DFT results

HfTiSiGeO8 (space group I-4m2) was studied in MACE-MPA-0 (machine-learned potential), where its atomic volume equals 11 A^3/atom.

Within r²SCAN, InScN2 (space group Pmmn) is found to have a theoretical VBM–CBM gap of 2.2 eV.

Within GGA-PBEsol, wurtzite cadmium(II) oxide(11-20) surface (3.6 Å film) is found to have an average distance from each atom to its closest neighbor of 2.098 Å, a geometric slab thickness excluding atomic radii of 1.882 Å and a minimum distance between any two atoms of 2.098 Å.

Within vdW-DF2, B2CTe (space group P3m1) is found to have an average DOS within approximately ±0.2 eV of the Fermi level of 0.196 states/eV per atom and an average Fermi velocity of 5.841 10⁵ m/s.

A sheet of TaMo3Se8 (space group Cm) (2 layers) was studied in vdW-DF-C09, where its work function Φ equals 5.5 eV.

Within r²SCAN, a (111) film of NiSi2 (about 9 Å thick, with Pt for the outermost Si) is found to have an average DOS within approximately ±0.2 eV of the Fermi level of 0.404 states/eV per atom.

Within GGA-PBEsol, the (111) surface of Co (space group Fm-3m) (14.0 Å film) is found to have a theoretical VBM–CBM gap of 0.0 eV. Measurements on bulk Co (A1, Fm-3m) find a band gap of 0 eV (metallic, no gap).

Within optB86b-vdW, the (110) surface of B2 RhAl (space group Pm-3m) (12.7 Å film) (remark: doubtful: it includes the strain energy of another functional's geometry) is found to have a γ_surf of 2.1 J/m².

A (110) film of aluminium nitride (about 11 Å thick) was studied in GGA-PBEsol, where its length of lattice vector a equals 3.103 Å, its length of lattice vector b equals 4.388 Å, its average distance from each atom to its closest neighbor equals 1.856 Å and its vertical height h between the lowest and highest atoms equals 9.254 Å.

Within GGA-PBEsol, Sn substituting for Si (site 3 of 4) in GeSi2 (space group C2/m) (1 in 16) is found to have a length of lattice vector a of 20.43 Å, a length of lattice vector b of 3.931 Å, a length of lattice vector c of 6.814 Å, an avg. dopant–NN distance (4 neighbors) of 2.534 Å and a change in cell volume per atom of 2.470 %.

Within rev-vdW-DF2, GaAl2PAs2(11-20) surface (space group P3m1) (7.9 Å film) (remark: doubtful: it includes the strain energy of another functional's geometry) is found to have a γ_surf of 0.9 J/m².

V substituting for Ti in TiO2 (space group Pnma) (1 in 8) was studied in WC (remark: doubtful: it includes the strain energy of another functional's geometry), where its ΔE_sub equals 2.4 eV.